At the HSE06 on r2SCAN geometries level, an In atom (bonded to 6 O at 2.14 to 2.46 Å) in amorphous In-Zn-O with In:Zn = 5:1 (no defects, quench #4) (remark: such values missed their lab check, which had only other elements; a learned potential made the glass) shows a quadrupole coupling C_Q of ¹¹⁵In of -66 MHz.
At the LAK on r2SCAN geometries level, an In atom (bonded to 6 O; 2.50 Å from the defect) at interstitial H (charge +1; as a hydroxyl; nearest metals Zn at 2.4 Å, Ga at 2.4 Å, In at 2.4 Å, In at 2.5 Å and Zn at 2.6 Å) in amorphous indium gallium zinc oxide with an atomic ratio of In:Ga:Zn = 5:1:3 (remark: such values missed their lab check, which had only other elements; a learned potential made the glass) shows a quadrupole coupling C_Q of ¹¹⁵In of 133 MHz.
According to LAK on r2SCAN geometries, an In atom (bonded to 6 O; to 7 O without the defect; 2.52 Å from the defect) at an O vacancy (charge +2; the missing O was bonded to 4 In; nearest metals In at 2.2 Å, In at 2.4 Å, In at 2.5 Å, In at 2.7 Å and In at 3.6 Å) in amorphous In-Ga-Zn oxide (In:Ga:Zn = 4:1:1) (remark: such values missed their lab check, which had only other elements; a learned potential made the glass) has a quadrupole coupling C_Q of ¹¹⁵In of 177 MHz.
At the DFT (r2SCAN) level, an In atom (bonded to 6 O at 2.09 to 2.35 Å) in amorphous In-Zn-O with In:Zn = 2:1 (no defects, quench #5) (remark: such values missed their lab check, which had only other elements; a learned potential made the glass) shows a quadrupole coupling C_Q of ¹¹⁵In of 158 MHz and a field-gradient asymmetry η of 0.88.